low-density a-InGaZnO4 model with ρ = 5.53 g·cm⁻³, Zn atom (with a share of the trapped electrons; neighbours O at 1.92, 1.97 and 2.01 Å; nearest metal In at 2.70 Å; 4.62 Å from the defect) at interstitial H (charge -1; as a hydroxyl; nearest metals In at 2.5 Å, In at 2.7 Å, Ga at 2.9 Å, In at 3.0 Å and Ga at 3.0 Å) / r2SCAN (remark: a learned potential made the glass; it may ionize in a larger cell; metals trap two of the electrons, and in HSE06 such forms are almost never as stable as charge +1) / gain of s electrons in the atom's sphere (relative to the same atom without the defect): 0.04
P42/nmc-phase Hf0.75Zr0.25O2 whose cation sites are 6.25% Ga and whose O sites are 1.56% vacant, the vacancies compensating the dopant, zero external stress, random alloy modelled by one Hf23Zr7Ga2O63 SQS / r2SCAN+rVV10 (remark: this method missed its lab check; the tetragonal cell is distorted, and is tetragonal only on average; the cell is held, and may deform if free; functionals disagree widely) / mean static permittivity (at fixed strain): 48.1 / lowest principal static permittivity (at fixed strain): 31.3 / middle principal static permittivity (at fixed strain): 48.1 / highest principal static permittivity (at fixed strain): 64.9
gaseous TaCl4(O2CH)⁻, doublet, anion of: tetrachloro(formato)tantalum / ωB97X-D3(BJ) / shortest Ta-Cl distance (center to ligand): 2.336 Å / longest Ta-Cl distance (center to ligand): 2.411 Å / Ta-O distance (center to ligand): 2.192 Å / smallest Cl-Ta-Cl angle: 92 degrees / largest Cl-Ta-Cl angle: 174 degrees / smallest Cl-Ta-O angle: 87 degrees
a-TiO2 with an OH site density of 4.1 sites/nm², reaction O-H* + MoO2Cl2 → O-MoO2Cl* + HCl at a full inhibitor layer of ethanol (bound by EtOH + OH* → C2H5O* + H2O; 4.1 per nm²), less one molecule per cell,, 1.46 nm² surface unit cell, gas-phase pressure of 10 Pa / transition-state theory on optB88-vdW//r2SCAN+rVV10 (remark: not checked against measurements; from a constrained structure, not a true saddle; one patch of a glass that a learned potential made; the products lie above the transition state; with estimated vibrations) / log10 of the rate constant of the reaction from the adsorbed state in s⁻¹ (400 °C): 4.8